Computed values

1. reaction Si2Cl6* → 2 SiCl3* on Co/Si-terminated CoSi(100) precovered with 20.5 Co per nm², 1.17 nm² surface supercell: harmonic transition-state theory on r²SCAN+rVV10//rev-vdW-DF2 (remark: the same calculation in rev-vdW-DF2 missed its lab check on clean surfaces' barriers; the energy of spin polarization is rev-vdW-DF2's; the path may rise further; only an estimate, as no saddle converged; the slab's lower magnetic state isn't used; may be too fast, as any rise to the separated fragments isn't counted; further bonds break past the saddle) log10 of the reaction probability per collision from the gas (300 °C) 0.0
2. dangling bond of N3≡Ga• type near the SiO₂ interface with both polar faces of Al₀.₂₅Ga₀.₇₅N, 0.6 Å into the Al0.25Ga0.75N from interface 1, the metal face, (0001), of Al0.25Ga0.75N against SiO2, total charge 0, reaction: Ga-H → bare Ga + H on a nearby anion: HSE06 + transition-state theory with a kT/h prefactor (remark: one path at one site in one model; not checked against measurements) log10 of the zero-point-corrected forward rate per second (at 125 °C) -11.2, log10 of the zero-point-corrected forward rate per second (at 400 °C) -1.1
3. H-terminated Ge(111) (one H per top Ge atom) with 1.6 HF per nm² adsorbed, reaction HF(g) → HF(surface, split or whole), surface unit cell of 1.25 nm²: HSE06//r²SCAN+rVV10 (remark: r2SCAN+rVV10 missed its lab check on metals; a rebuilt layer, which a real surface needn't reach) mean reaction energy (from zero up to this coverage) 0.07 eV, mean reaction energy (from 0.8 per nm² up to this coverage) -0.35 eV
4. Zr at the Σ13 (31-40)[0001] symmetric tilt grain boundary in hcp Ru, substituting for Ru 0.9 Å from the boundary plane, one solute atom per 0.83 nm²: r2SCAN meta-GGA (remark: this method missed its lab check) segregation energy from a substitutional site in bulk Ru (negative if bound) -1.07 eV
5. amorphous HfAl2O5, reaction Hf-O + HCl → Hf-Cl + H-O of one molecule with one Hf-O bond, at one 3.89 Å bond picked for a low transition state and for a low product, with the attacked Hf bonded to 6 O, and the leaving O to 1 Al and 2 Hf at angles of 64°, 67° and 134° to the bond: PBE0-D3(BJ) on r²SCAN+rVV10 geometries (remark: a learned potential made the glass) theoretical gap of the cell at Γ (before the molecule comes) 6.34 eV
6. clean p(2×2)-reconstructed Si₀.₅Ge₀.₅(100) surface with asymmetric dimers, surface Ge atom (bonded to 2 Si and Ge, and to F of the adsorbate; 0.5 Å below the adsorbate-free surface's top heavy atom) beside reacted SF6 (split into F3S (on Ge), F (on Ge) and 2 × F (on Si)), adsorbed at a surface density of 0.82 × 10¹⁴ per cm²: r²SCAN ΔSCF on r²SCAN+rVV10 geometries (remark: its lab check passed, but had no case like this; one random arrangement of the alloy; a 3p hole stands in for the 3d one; other products may be lower) core-level Ge 3d5/2 binding energy (from the vacuum level of the adsorbate-free surface, calibrated to one measured line) 34.63 eV, core-level Ge 3d5/2 binding-energy shift (relative to the substrate's own line) 0.71 eV, initial-state part of the Ge 3d5/2 shift (relative to the substrate's own line) 0.39 eV, final-state (screening) part of the Ge 3d5/2 shift (relative to the substrate's own line) 0.32 eV
7. amorphous InGaZnO4 with 6.9 OH per nm², band of the C-N stretch of NH bonded to C and Si (mixed with the rock of CH3 bonded to C; Si-N stretch of NH bonded to C and Si; one mode per cell) at the reacting site before the step O-SiH2(NHtBu)* + H2O → O-SiH2(OH)* + tBuNH2 (earlier: SiH2(NHtBu)2 binds at O-H and loses NHtBu as tBuNH2), 1.2 nm² cell: GGA-PBEsol (remark: not checked against measurements; one small patch, and a learned potential made the glass; rough, from few k-points) infrared intensity (per cell, summed over both in-plane directions) 99 km/mol
8. Mo₃Si (Pm3̄n), unsupported 0.92-nm-thick nanosheet with (100) faces, made, 7-layer slab, Mo/Si-terminated on both sides, transport along the lower-conductivity in-plane <100> direction at 300 K: PBEsol on rescaled r²SCAN geometries (remark: not checked against measurements) ballistic conductance per width (Fermi level shifted by -0.2 eV) 6.88 G₀/nm, ballistic conductance per width (Fermi level shifted by -0.1 eV) 8.03 G₀/nm, ballistic conductance per width (Fermi level shifted by +0.1 eV) 8.71 G₀/nm, ballistic conductance per width (Fermi level shifted by +0.2 eV) 8.41 G₀/nm
9. amorphous 1:4:1 indium-gallium-zinc oxide, O atom (bonded to 1 In, 1 Ga and 1 Zn at 1.82 to 2.08 Å), quenched structure 8, no defects: r²SCAN with semicore states (remark: such values missed their lab check; a learned potential made the glass) quadrupole coupling C_Q of ¹⁷O 4.84 MHz
10. gas-phase reaction Cr(CO)5(NH3) → Cr(CO)4(NH3) + CO: a collision-limit estimate on r²SCAN-D4//PBE0-D3(BJ) (remark: not checked against measurements) log10 of an upper bound on the high-pressure rate constant in s⁻¹ (200 °C) 0.1, log10 of an upper bound on the high-pressure rate constant in s⁻¹ (300 °C) 3.3, log10 of an upper bound on the high-pressure rate constant in s⁻¹ (400 °C) 5.6
11. Ta5N6 (P63/mcm), interstitial Rh: PBEsol on r²SCAN geometries (remark: not checked against measurements) solution energy (against bulk Rh) 4.05 eV
12. fluorinated monoclinic HfO2(-111), with 18.3 F per nm², after adding 3.1 HF per nm², one impact of a neutral 25 eV Ar atom, incident at 0° to the surface normal, trajectory 1.60 Å and 0.76 Å from two F atoms at depths of 2.5 Å and 3.6 Å below the top respectively, 0 K slab, snapshot at peak projectile force: r²SCAN molecular dynamics (remark: the total energy wasn't well conserved; one trajectory, not a mean) kinetic energy of the projectile 8.91 eV
13. Ge₄SeS₃ (P1̄), nickel at an interstitial site, alloy with an ordered atomic arrangement: r²SCAN+rVV10 (remark: this charge state isn't settled) distance from the Ni atom to its nearest neighbour, Ge (charge +2) 2.32 Å
14. gas-phase ion-pair formation e⁻ + SiH2(SMe) → SiH2⁻ + SMe⁺ (rearranged) + e⁻: PBE0-D3(BJ)//ωB97X-D3(BJ) (remark: not checked against measurements) thermochemical threshold energy at 0 K 9.68 eV
15. amorphous In-Ga-Zn oxide (In:Ga:Zn = 3:1:1), O atom (neighbours Ga at 1.87 Å (which has 4 O), In at 2.18 Å (5 O), In at 2.26 Å (3 O), In at 2.34 Å (6 O); 2.45 Å from the defect) at an O vacancy (charge 0; the missing O was bonded to 2 In and 1 Ga; nearest metals In at 1.4 Å, Ga at 1.8 Å, In at 2.9 Å, In at 3.3 Å and Zn at 3.5 Å), 1 eV broadening, energy scale calibrated to ZnO's measured peak: r²SCAN with a full core hole (remark: such values missed their lab check; a learned potential made the glass; includes a lasting rearrangement of the glass) onset of the O K-edge absorption (where the cross-section reaches 0.25 Mb) 531.59 eV, centroid of the O K-edge absorption (over 528 to 548 eV) 538.64 eV, peak energy of the O K-edge absorption (1st of 5 peaks) 533.7 eV, peak energy of the O K-edge absorption (2nd of 5 peaks) 536.9 eV, peak energy of the O K-edge absorption (3rd of 5 peaks) 539.0 eV, peak energy of the O K-edge absorption (4th of 5 peaks) 542.7 eV
16. diffusion of Be along the Rh(111)–α-Al₂O₃(0001) coincidence boundary, Al₂O₃ being Al-terminated, near-coincidence 3:1 cell, rotated through 30°, Al₂O₃ layer under -2.2% and -2.2% in-plane strain: RPBE (remark: the same calculation in r2SCAN missed its lab check; an idealized interface; the cell's two interfaces act on each other across the thin layer) segregation energy from its most stable site in bulk Rh (negative if bound) -1.78 eV
17. reactant adduct in the vapor-phase protolysis step Ti(OH)Cl₃ + H₂O → Ti(OH)₂Cl₂ + HCl, singlet state: ωB97M-V//ωB97X-D3(BJ) (remark: not checked against measurements) enthalpy at 298 K relative to the separated reactants -35.3 kJ/mol
18. amorphous 5:1:6 indium-gallium-zinc oxide, H on metal at interstitial H (charge -1): r2SCAN meta-GGA (remark: such values missed their lab check, which had only other elements; a learned potential made the glass; some sites include a lasting rearrangement of the glass; most sites probably have a lower form) size of the quadrupole coupling C_Q of ²H (mean over 28 sites) 0.051 MHz, size of the quadrupole coupling C_Q of ²H (lowest of 28 sites) 0.014 MHz, size of the quadrupole coupling C_Q of ²H (highest of 28 sites) 0.074 MHz, scatter (1σ) of the size of the quadrupole coupling C_Q of ²H (over 28 sites) 0.014 MHz, size of the quadrupole coupling C_Q of ²H (mean over the 3 sites where it's bonded to 2 In) 0.064 MHz, size of the quadrupole coupling C_Q of ²H (mean over the 8 sites where it's bonded to 1 In and 1 Zn) 0.053 MHz
19. MgZnO2 (Pmc21) with Ce on 6.25% of the Zn sites (1.3×10²¹ cm⁻³), ordered alloy, periodic array of neutral dopants, at the undoped r2SCAN lattice, no spin-orbit coupling: HSE06 on r²SCAN geometries (remark: not checked against measurements) theoretical mean energy of the majority-spin impurity band in the gap (above the valence band edge) 2.45 eV, theoretical bottom of the majority-spin impurity band in the gap (above the valence band edge) 2.45 eV, theoretical top of the majority-spin impurity band in the gap (above the valence band edge) 2.45 eV, filling of the majority-spin impurity band in the gap 100 %, share on Ce of the majority-spin impurity band in the gap 99 %, share on Ce's neighbors of the majority-spin impurity band in the gap 0.0 %
20. Si, substitutional indium impurity complexed with cobalt at an interstitial site, charge 0, spin 1, about C3v symmetry, nucleus: Si with 3 Si at 2.33 to 2.34 Å, 1 In at 2.59 Å and 1 Co at 2.80 Å, 2.8 Å from the atom with the most spin, mean of 3 alike: DD-PBE0 on HSE06 geometries (remark: the isotropic part lacks core polarization) isotropic ²⁹Si hyperfine coupling a -19.5 MHz, axial ²⁹Si hyperfine coupling b (A∥ = a + 2b) -2.09 MHz
21. uncovered W(100) substrate, one impact of a neutral 8 eV He atom, at normal incidence, lateral offsets 1.87 Å from W at the top and 0.60 Å from W 1.5 Å down from the top, surface at 0 K, at F_max on the projectile: r²SCAN molecular dynamics (remark: one trajectory, not a mean) force on the projectile 13.1 eV/Å, distance from the projectile to the nearest W atom 1.41 Å, depth of the projectile (below the host's highest atom, negative above it) 0.38 Å, kinetic energy of the projectile 1.22 eV
22. adsorbed cyclo[CH(SiH)CHCHCHCH] on TiSi₂(131) in the C54 structure with Si/Ti termination (lattice axes ordered a < b < c): rev-vdW-DF2 (remark: some starts fell apart, so it may be short-lived) shortest bond from adsorbate Si to surface Si 2.40 Å, shortest bond from adsorbate Si to surface Ti 2.63 Å, shortest bond from adsorbate H to surface Ti 1.89 Å, shortest bond from adsorbate C to surface Ti 2.54 Å, Si-H bond length within the adsorbate 1.70 Å, Si-C bond length within the adsorbate 2.00 Å
23. amorphous In-Ga oxide (In:Ga = 1:1), 36 In atoms, defect-free, quenched sample 8: r²SCAN with semicore states (remark: such values missed their lab check, which had only other elements; a learned potential made the glass) mean size of the quadrupole coupling C_Q of ¹¹⁵In (over all) 249 MHz, mean size of the quadrupole coupling C_Q of ¹¹⁵In (over the 17 bonded to 5 O) 264 MHz, mean size of the quadrupole coupling C_Q of ¹¹⁵In (over the 18 bonded to 6 O) 240 MHz
24. gas-phase dissociation NbF4(OtBu)⁻ → NbF4⁻ + OtBu: ωB97M-V//ωB97X-D3(BJ) (remark: not checked against measurements) dissociation energy at 0 K 3.88 eV